Task: estimate the transition-state theory on RPBE with r2SCAN+rVV10's prefactor result for a single gallium atom on the (110) face of copper (remark: the same calculation in r2SCAN+rVV10 missed its lab check on barriers; the prefactor is assumed, and may be tenfold off).
Answer: per-path rate constant for adatom exchange with a surface atom at 25 °C 1.3e+08 s⁻¹, per-path rate constant for adatom exchange with a surface atom at 100 °C 9.5e+08 s⁻¹, per-path rate constant for adatom exchange with a surface atom at 250 °C 8.8e+09 s⁻¹ and per-path rate constant for adatom exchange with a surface atom at 400 °C 3e+10 s⁻¹

Q: What does transition-state theory on RPBE with r2SCAN+rVV10's prefactor give for a single tungsten atom on the (100) face of tantalum (remark: the same calculation in r2SCAN+rVV10 missed its lab check on barriers; the prefactor is assumed, and may be tenfold off)?
A: The per-path rate constant for adatom exchange with a surface atom at 25 °C is 1.5e-22 s⁻¹, the per-path rate constant for adatom exchange with a surface atom at 100 °C is 1.1e-15 s⁻¹, the per-path rate constant for adatom exchange with a surface atom at 250 °C is 8.3e-08 s⁻¹ and the per-path rate constant for adatom exchange with a surface atom at 400 °C is 0.0019 s⁻¹.

Q: What does transition-state theory on RPBE with r2SCAN+rVV10's prefactor give for an isolated Co adatom on Al(111) whose top layer contains Mg at a fraction of 1/4 (remark: not checked against measurements; the adatom is metastable, as it's lower once it enters or rearranges the surface; functionals disagree on its spin; the added element's arrangement is assumed; the prefactor is assumed, and may be tenfold off; only a scale, as the barrier is under 3 kT)?
A: The per-path rate constant for adatom exchange with a surface atom at 25 °C is 2.8e+12 s⁻¹, the per-path rate constant for adatom exchange with a surface atom at 100 °C is 3.1e+12 s⁻¹, the per-path rate constant for adatom exchange with a surface atom at 250 °C is 3.4e+12 s⁻¹ and the per-path rate constant for adatom exchange with a surface atom at 400 °C is 3.7e+12 s⁻¹.

Task: estimate the transition-state theory on r2SCAN+rVV10 with PBEsol's prefactor result for a single V adatom on Rh(110) (remark: this method missed its lab check on barriers; the adatom is metastable, as it's lower once it enters or rearranges the surface; functionals disagree on its spin; the slab's magnetism may be an artefact; the prefactor is assumed, and may be tenfold off).
Answer: per-path rate constant for adatom exchange with a surface atom at 25 °C 9.2e+08 s⁻¹, per-path rate constant for adatom exchange with a surface atom at 100 °C 4.1e+09 s⁻¹, per-path rate constant for adatom exchange with a surface atom at 250 °C 2.2e+10 s⁻¹ and per-path rate constant for adatom exchange with a surface atom at 400 °C 5.7e+10 s⁻¹

Q: What does transition-state theory on PBEsol with r2SCAN+rVV10's prefactor give for a single Pd adatom on Ag(100) (remark: the same calculation in r2SCAN+rVV10 missed its lab check on barriers; the prefactor is assumed, and may be tenfold off)?
A: The per-path rate constant for adatom exchange with a surface atom at 25 °C is 22 s⁻¹, the per-path rate constant for adatom exchange with a surface atom at 100 °C is 3800 s⁻¹, the per-path rate constant for adatom exchange with a surface atom at 250 °C is 1.4e+06 s⁻¹ and the per-path rate constant for adatom exchange with a surface atom at 400 °C is 3.5e+07 s⁻¹.

Task: estimate the transition-state theory on r2SCAN+rVV10 with RPBE's prefactor result for a single Si adatom on Fe(100) (remark: this method missed its lab check on barriers; the prefactor is assumed, and may be tenfold off).
Answer: per-path rate constant for adatom exchange with a surface atom at 25 °C 1.5e-07 s⁻¹, per-path rate constant for adatom exchange with a surface atom at 100 °C 0.0013 s⁻¹, per-path rate constant for adatom exchange with a surface atom at 250 °C 40 s⁻¹ and per-path rate constant for adatom exchange with a surface atom at 400 °C 12000 s⁻¹